According to PBEsol ΔSCF on HSE06 geometries, an O atom (bonded to 2 Si at 1.62 Å with an angle of 128°; 3.1 Å from the defect's centre; 2.1 Å into the amorphous SiO2 from the interface) at an N dangling bond (backed by two Si) with O in place of the N (charge 0; 0.1 Å into the amorphous SiO2 from the interface) in a stack of crystalline Si(110) with a nitrided SiO2 overlayer (remark: atoms' shifts narrowly missed their lab check; one small model of the interface) has an O 1s binding energy shift relative to the average inside the defect-free amorphous SiO2 of -0.33 eV, an O 1s binding energy shift due to initial-state effects, relative to the line averaged over the interior of the amorphous SiO2 before the defect is introduced of -0.09 eV and an O 1s final-state shift, referenced to the mean peak position in the interior of the pristine amorphous SiO2 of -0.24 eV.
At the HSE06 ΔSCF on r2SCAN geometries level, an O atom (of a hydroxyl; neighbours Zn at 2.07 Å (which has 3 O), In at 2.24 Å (6 O), Zn at 2.25 Å (5 O); H at 0.966 Å; 0.97 Å from the defect) at interstitial H (charge -1; as a hydroxyl; nearest metals Zn at 2.6 Å, Zn at 2.7 Å, In at 2.7 Å, Ga at 3.0 Å and Zn at 3.2 Å) in In-Ga-Zn oxide (amorphous, 2:1:2 metal atomic ratio) (remark: a learned potential made the glass; it may ionize in a larger cell; metals trap two of the electrons, and in HSE06 such forms are almost never as stable as charge +1; includes a lasting rearrangement of the glass; without the cell's charged background, about 0.2 eV higher per unit of positive charge) shows an O 1s binding energy relative to the average for oxygen in the defect-free film of 1.30 eV.
At the LAK ΔSCF on r2SCAN geometries level, an O atom (neighbours Ga at 1.93 Å (which has 5 O), Ga at 1.95 Å (4 O), Zn at 2.01 Å (4 O), Zn at 2.22 Å (4 O); 2.64 Å from the defect) at an O vacancy (charge 0; the missing O was bonded to 1 Ga and 3 Zn; nearest metals Zn at 1.4 Å, Zn at 1.8 Å, Zn at 2.1 Å, Ga at 2.2 Å and Ga at 3.5 Å) in amorphous GaZnO_x (Ga/Zn = 1/1) (remark: not checked against measurements; a learned potential made the glass) shows an O 1s binding energy relative to the average for oxygen in the defect-free film of -0.02 eV.
According to HSE06 ΔSCF, an O atom (bonded to 1 C at 1.43 Å and 2 Si at 1.76 to 1.78 Å; 2.0 Å from the defect's centre; 0.7 Å into the amorphous SiO2 from the interface) at a Si dangling bond (backed by three C) with added H (charge +1; spin moment 1 μB; 0.5 Å into the amorphous SiO2 from the interface) in a stack of SiO2 on (1-100)-oriented SiC (4H polytype) (remark: atoms' shifts narrowly missed their lab check; one small model of the interface; the mean of any spin-split line; the defect has rebonded away from its first site) has an O 1s binding energy shift with respect to the same atom without the defect of 3.34 eV.
At the HSE06 ΔSCF on r2SCAN geometries level, the Zn–F complex (Zn_Ga–F_O) in β-Ga2O3 (charge 0, on the O site with 3 Ga at 1.84 to 1.94 Å and the Ga site with 4 O at 1.84 to 1.87 Å, atom: O with 2 Ga at 1.81 to 1.88 Å and 1 Zn at 1.87 Å, 1.9 Å from the defect) (remark: such values missed their lab check) shows an O 1s BE shift referenced to the same crystallographic site in the pristine host of -0.57 eV and an O 1s XPS chemical shift vs. the mean of all oxygen sites in the defect-free crystal of -0.44 eV.
According to r2SCAN ΔSCF on HSE06 geometries, an O atom (bonded to 2 Si at 1.60 to 1.61 Å with an angle of 145°; 7.5 Å from the defect's centre; 4.9 Å into the amorphous SiO2 from the other interface) at interstitial H (charge +1; 1.3 Å into the amorphous SiO2 from the interface) in a stack of m-HfO2(001)/a-SiO2 heterostructure (remark: atoms' shifts narrowly missed their lab check; one small model of the interface; includes this model's interface dipole) has an O 1s XPS peak shift on the binding-energy scale, measured from the mean position inside the defect-free monoclinic-phase HfO2 of 1.99 eV.
At the r2SCAN ΔSCF on HSE06 geometries level, an O atom (bonded to 1 Si at 1.61 Å and 1 Ga at 1.78 Å with an angle of 140°; 2.9 Å from the defect's centre; 1.2 Å into the amorphous SiO2 from the interface) at an N vacancy (charge +1; 0.6 Å into the GaN from the interface) in a stack of SiO2 on (1-100) GaN (remark: atoms' shifts narrowly missed their lab check; one small model of the interface; atoms move off their sites) shows an O 1s binding energy shift relative to the average inside the defect-free amorphous SiO2 of -0.71 eV.
At the PBEsol ΔSCF on HSE06 geometries level, an O atom (bonded to 4 Al at 1.75 to 2.23 Å; 2.5 Å from the defect's centre; 3.3 Å into the amorphous Al2O3 from the interface) at interstitial O (charge -2; 1.8 Å into the amorphous Al2O3 from the interface) in a stack of amorphous Al2O3 on amorphous InGaZnO4 (remark: atoms' shifts narrowly missed their lab check; one small model of the interface; includes a wider rearrangement of the stack; atoms move off their sites) shows an O 1s binding energy shift with respect to the same atom without the defect of -0.31 eV, an O 1s initial-state shift referenced to the same atom without the defect of -0.55 eV and a contribution of final-state screening to the oxygen 1s XPS shift compared with the same atom without the defect of 0.24 eV.
At the HSE06 ΔSCF on r2SCAN+rVV10 geometries level, an O atom (in C5H2F6O2; bonded to C, and to Si of the surface; accepting an H bond from O) of reacted hexafluoroacetylacetone (enol) (inserted into a surface Si-Si bond) on Si(100)-(2×1) with one NH2 and one H coadsorbed on each dimer in a non-alternating arrangement along the row (coverage 0.85 per nm²) (remark: not checked against measurements; other products may be lower) shows an O 1s CLBE shift referenced to the O bonded to C in the free Hhfac molecule of -2.53 eV.
According to PBEsol ΔSCF on r2SCAN+rVV10 geometries, a surface O atom (bonded to 5 La; 3.3 Å below the adsorbate-free surface's top heavy atom) beside the adsorbed product of the step O-AlCl2* + H2O → O-AlCl(OH)* + HCl (earlier: AlCl3 monomer binds at O-H and loses Cl as HCl) on hydroxylated (0001) surface of hexagonal La2O3 with 10.0 OH groups per nm² (coverage 0.83 per nm²) (remark: its lab check passed, but had no case like this; one of several forms of this termination; the surface is metastable, as it has a lower form; the substrate's O line converged slowly; the product may have lower forms; a little less sure, as it converged slowly) has an oxygen 1s core-electron binding energy shift (ΔCEBE) from the same level in the substrate of -0.46 eV.
According to HSE06 ΔSCF on r2SCAN geometries, an O atom (neighbours Ga at 1.90 Å (which has 3 O), In at 2.15 Å (6 O), In at 2.20 Å (5 O); 3.25 Å from the defect) at an O vacancy (charge 0; the missing O was bonded to 2 Ga and 1 Zn; nearest metals Ga at 1.6 Å, Ga at 1.7 Å, Zn at 2.7 Å, Ga at 3.4 Å and Zn at 3.5 Å) in In-Ga-Zn oxide (amorphous, 2:3:1 metal atomic ratio) (remark: not checked against measurements; a learned potential made the glass) has an O 1s binding energy relative to the average for oxygen in the defect-free film of -0.71 eV.
At the PBEsol ΔSCF on HSE06 geometries level, an O atom (bonded to 2 Si at 1.62 to 1.64 Å with an angle of 131°; 4.7 Å from the defect's centre; 0.9 Å into the amorphous SiO2 from the Si0.75Ge0.25/SiO2 interface at the channel's upper face) at a Si vacancy with added 4 H (charge 0; 3.0 Å into the Si0.75Ge0.25 from the Si0.75Ge0.25/SiO2 interface at the channel's upper face) in a stack of HfO2 with an interfacial layer of SiO2 on Si0.75Ge0.25(001) strained to match silicon (remark: atoms' shifts narrowly missed their lab check; one small model of the interface; the alloy is an ordered stand-in) shows an O 1s binding energy shift with respect to the same atom without the defect of 0.03 eV, an O 1s initial-state shift referenced to the same atom without the defect of 0.01 eV and a contribution of final-state screening to the oxygen 1s XPS shift compared with the same atom without the defect of 0.02 eV.
At the LAK ΔSCF on r2SCAN geometries level, an O atom (neighbours Zn at 1.98 Å (which has 4 O), In at 2.22 Å (5 O), In at 2.27 Å (6 O), In at 2.29 Å (5 O); 2.83 Å from the defect) at interstitial H (charge -1; as H on metal; nearest metals In at 1.7 Å, In at 2.5 Å, In at 3.1 Å, In at 3.3 Å and In at 3.4 Å) in amorphous InZnO_x (In/Zn = 5/1) (remark: not checked against measurements; a learned potential made the glass; usually not the lowest form at this charge; includes a lasting rearrangement of the glass; without the cell's charged background, about 0.2 eV higher per unit of positive charge) shows an O 1s binding energy relative to the average for oxygen in the defect-free film of -0.02 eV.
According to r2SCAN ΔSCF on HSE06 geometries, an O atom (bonded to 3 Hf at 2.10 to 2.19 Å; 2.4 Å from the defect's centre; 2.0 Å into the amorphous HfO2 from the interface) at an O vacancy (charge +2; 3.3 Å into the amorphous HfO2 from the interface) in a stack of a-HfO2 on a-InGaZnO4 (remark: atoms' shifts narrowly missed their lab check; one small model of the interface) has an O 1s binding energy shift with respect to the same atom without the defect of 0.58 eV.
At the HSE06 ΔSCF level, an O atom (bonded to 4 Zr at 2.11 to 2.50 Å; 2.1 Å from the defect's centre; 4.4 Å into the amorphous ZrO2 from the interface) at an O vacancy (charge +2; 5.5 Å into the amorphous ZrO2 from the interface) in a stack of a-ZrO2 on a-Al2O3 (remark: atoms' shifts narrowly missed their lab check; one small model of the interface; includes a wider rearrangement of the stack) shows an O 1s binding energy shift relative to the average inside the defect-free amorphous ZrO2 of 0.70 eV.
According to LAK ΔSCF on r2SCAN geometries, an O atom (neighbours Ga at 1.80 Å (which has 4 O), Zn at 1.90 Å (4 O), Zn at 1.98 Å (4 O); 3.23 Å from the defect) at an O vacancy holding one H (charge +1; as H on metal; the missing O was bonded to 2 Ga and 1 Zn; nearest metals Ga at 2.1 Å, Zn at 2.3 Å, Ga at 2.4 Å, Ga at 3.0 Å and Zn at 3.2 Å) in amorphous Ga-Zn oxide (Ga:Zn = 1:2) (remark: not checked against measurements; a learned potential made the glass; includes a lasting rearrangement of the glass; without the cell's charged background, about 0.2 eV higher per unit of positive charge) has an O 1s binding energy relative to the average for oxygen in the defect-free film of -0.63 eV.
At the HSE06 ΔSCF on r2SCAN geometries level, a random atom in In-Ga-Zn oxide (amorphous, 5:1:6 metal atomic ratio) (defect-free) (remark: not checked against measurements; a learned potential made the glass) shows a ΔE_B(O 1s) relative to the O average in the defect-free film (mean of 56 sites) of -0.03 eV, an O 1s chemical shift with respect to the average O 1s binding energy in the defect-free film, lowest of 56 sites of -0.76 eV, an O 1s BE shift vs. the defect-free film's O mean (highest of 56 sites) of 0.97 eV, a 1σ spread of the O 1s core-level binding-energy shift over 56 sites of 0.31 eV, a site-averaged oxygen 1s core-electron binding energy shift (ΔCEBE) for the 3 sites bonded to 2 indium and 1 zinc atoms, relative to the oxygen mean in the defect-free film of -0.40 eV and a site-averaged oxygen 1s core-electron binding energy shift (ΔCEBE) for the 11 sites bonded to 2 indium and 2 zinc atoms, relative to the oxygen mean in the defect-free film of -0.03 eV.
At the r2SCAN ΔSCF on r2SCAN+rVV10 geometries level, an O atom (in C2H3O2; bonded to C, and to 2 Y of the surface) of reacted acetic acid (split into C2H3O2 (on Y) and H (on O)) on fluorinated bixbyite-type Y2O3(111) with 3.1 F atoms/nm² in bridge sites (coverage 0.52 per nm²) (remark: not checked against measurements; other products may be lower) shows a ΔBE(O 1s) vs. O bonded to C in AcOH(g) of -1.54 eV, an initial-state contribution to the oxygen 1s chemical shift from oxygen bonded to carbon in AcOH vapour of 0.21 eV and an O 1s BE shift due to final-state effects, referenced to O bound to C in AcOH vapor of -1.75 eV.
At the HSE06 ΔSCF level, an O atom (bonded to 2 Si at 1.59 to 1.72 Å with an angle of 133°; 2.3 Å from the defect's centre; 1.2 Å into the amorphous SiO2 from the interface) at interstitial H (charge -1; 0.1 Å into the Si0.75Ge0.25 from the interface) in a stack of SiO2 on Si0.75Ge0.25(110) strained to Si (remark: atoms' shifts narrowly missed their lab check; one small model of the interface) shows an O 1s binding energy shift with respect to the same atom without the defect of -1.31 eV.
At the LAK ΔSCF on r2SCAN geometries level, an O atom (bonded to 1 Si at 1.62 Å and 1 Ti at 1.88 Å with an angle of 95°; bonded to the added Ti; 4.0 Å into the amorphous SiO2 from the electrode's outer plane) at Ti on Si's site (2.1 Å into the amorphous SiO2 from the electrode's outer plane) in a stack of amorphous SiO2 between TiN(001) electrodes with 1.7 more O per nm² (remark: atoms' shifts narrowly missed their lab check; one small model of the interface) shows an O 1s binding energy shift with respect to the same atom without the defect of -2.20 eV.
According to r2SCAN ΔSCF on HSE06 geometries, an O atom (bonded to 3 Al at 1.75 to 1.89 Å; 1.9 Å from the defect's centre; 3.0 Å into the amorphous Al2O3 from the interface at the Ga face (0001) of Al0.25Ga0.75N) at an O vacancy (charge +2; 2.7 Å into the amorphous Al2O3 from the interface at the Ga face (0001) of Al0.25Ga0.75N) in a stack of Al2O3 on Al0.25Ga0.75N(0001) (remark: atoms' shifts narrowly missed their lab check; one small model of the interface; the glass has partly ordered) has an O 1s binding energy shift with respect to the same atom without the defect of 1.84 eV.
According to HSE06 ΔSCF on r2SCAN+rVV10 geometries, an O atom (bonded to 2 Ge of the surface) of adsorbed atomic O on p(2×2) asymmetric-dimer reconstruction of clean Ge(100) (coverage 0.78 per nm²) (remark: not checked against measurements; a bond of the surface opens) has an O 1s binding energy shift relative to O bonded to 2 H in gas-phase H2O of -5.24 eV.
According to r2SCAN ΔSCF, an O atom (neighbours Zn at 1.86 Å (which has 4 O), Ga at 1.89 Å (5 O), Ga at 1.92 Å (5 O)) in amorphous GaZnO_x (Ga/Zn = 2/1) (defect-free, quenched sample 5) (remark: not checked against measurements; a learned potential made the glass) has an O 1s binding energy relative to the average for oxygen in the defect-free film of -0.29 eV.
According to r2SCAN ΔSCF on HSE06 geometries, an O atom (bonded to 1 Ti at 1.74 Å, 1 Al at 1.97 Å and 1 In at 2.44 Å; bonded to the added Ti; 0.7 Å into the amorphous In3GaZn2O8 from the interface) at Ti on In's site with added H (charge +2; 1.9 Å into the amorphous In3GaZn2O8 from the interface) in a stack of a-Al2O3 on a-In3GaZn2O8 (remark: atoms' shifts narrowly missed their lab check; one small model of the interface) has an O 1s binding energy shift with respect to the same atom without the defect of 0.94 eV.
At the r2SCAN ΔSCF on r2SCAN+rVV10 geometries level, an O atom (bonded to O and 2 Zr of the surface) of adsorbed atomic O on bare monoclinic ZrO2(-111) (coverage 0.75 per nm²) (remark: not checked against measurements; less sure, as electrons probably drifted into a level that the hole pulls down) shows an O 1s binding energy shift relative to O bonded to 2 H in gas-phase H2O of -2.40 eV and an O 1s BE shift due to final-state effects, referenced to O with 2 bonded H neighbors in H2O vapor of -4.21 eV.
At the r2SCAN ΔSCF level, an O atom (bonded to 3 Al at 1.74 to 1.93 Å; 2.8 Å from the defect's centre; 3.1 Å into the amorphous Al2O3 from the electrode's outer plane) at H on O's site (1.0 Å outside the electrode's outer plane) in a stack of Mo(110)/amorphous Al2O3/Mo(110) with an excess of 6.2 O atoms nm⁻² (remark: atoms' shifts narrowly missed their lab check; one small model of the interface; the stack has a lower, rebuilt form) shows an O 1s binding energy shift with respect to the same atom without the defect of 0.04 eV.
At the HSE06 ΔSCF on r2SCAN+rVV10 geometries level, an O atom (in CHO2; bonded to C, and to Zn of the surface; one of 2 alike) of the adsorbed product of the step OH* + HCOOH → O2CH* + H2O on hydroxylated wurtzite ZnO(0001), with 5.6 bridging OH per nm² (coverage 0.92 per nm²) (remark: not checked against measurements; the slab has an unscreened polarization field; the product may have lower forms) shows a ΔBE(O 1s) vs. O bonded to C in HCOOH(g) of -3.30 eV.
At the r2SCAN ΔSCF on r2SCAN+rVV10 geometries level, an O atom (in OH; bonded to H, and to Pt of the surface; accepting an H bond from O) of reacted H2O2 (split into 2 × OH (on Pt)) on bare Pt(111) (coverage 0.94 per nm²) (remark: not checked against measurements; other products may be lower) shows an O 1s core-level shift relative to O bonded to H and O in gas-phase H2O2 (adsorbate-free surface's work function added) of -5.21 eV, an initial-state part of the O 1s shift (relative to O bonded to H and O in gaseous H2O2, after adding the adsorbate-free surface's work function) of -0.72 eV and a final-state (screening) part of the O 1s shift (relative to O bonded to H and O in gaseous H2O2, after adding the adsorbate-free surface's work function) of -4.49 eV.
At the HSE06 ΔSCF on r2SCAN geometries level, an O atom (neighbours Zn at 1.97 Å (which has 4 O), In at 2.09 Å (4 O), In at 2.16 Å (6 O), Zn at 2.23 Å (4 O); 2.84 Å from the defect) at an O vacancy (charge 0; the missing O was bonded to 3 In; nearest metals In at 2.0 Å, In at 2.3 Å, In at 2.6 Å, Zn at 3.2 Å and Zn at 3.3 Å) in amorphous InZnO_x (In/Zn = 1/1) (remark: not checked against measurements; a learned potential made the glass; it may ionize in a larger cell) shows an O 1s binding energy relative to the average for oxygen in the defect-free film of 0.07 eV.
At the r2SCAN ΔSCF on r2SCAN+rVV10 geometries level, an O atom (bonded to W, and to Ir of the surface) of intact adsorbed WOCl4 on bare Ir(111) (coverage 0.98 per nm²) (remark: not checked against measurements; partly dissociated, with a bond stretched by over 18%; at best metastable, as a reacted form is lower) shows an O 1s binding energy shift relative to O bonded to W in gas-phase WOCl4 (work function of the adsorbate-free surface added) of -3.06 eV, an O 1s BE shift, initial-state part (adsorbate-free surface WF added, reference: O bonded to W in gas-phase WOCl4) of -0.29 eV and an O 1s BE shift due to final-state effects, referenced to O bound to W in WOCl4 vapor (WF of the adsorbate-free surface added to the BE) of -2.77 eV.
At the r2SCAN ΔSCF on HSE06 geometries level, an O atom (bonded to 2 Hf at 2.07 to 2.39 Å and 2 Zr at 2.21 to 2.26 Å; 2.3 Å from the defect's centre; 5.4 Å into the orthorhombic Hf0.5Zr0.5O2 from the interface) at an O vacancy (charge +2; 4.5 Å into the orthorhombic Hf0.5Zr0.5O2 from the interface) in a stack of orthorhombic-phase (100) Hf0.5Zr0.5O2 on top of a-SiO2 (remark: atoms' shifts narrowly missed their lab check; one small model of the interface; the alloy is an ordered stand-in) shows an O 1s XPS shift relative to the mean line of pristine orthorhombic Hf0.5Zr0.5O2 of 0.62 eV.
At the PBEsol ΔSCF on r2SCAN geometries level, the vacancy–Na complex (V_O–Na_Mg) in cubic MgO (Fm-3m, No. 225) (charge -1, atom: O with 5 Mg at 2.01 to 2.09 Å and 1 Na at 2.24 Å, 2.2 Å from the defect) (remark: such values missed their lab check) shows an O 1s core-level shift (CLS) referenced to the ideal bulk crystal of -0.77 eV.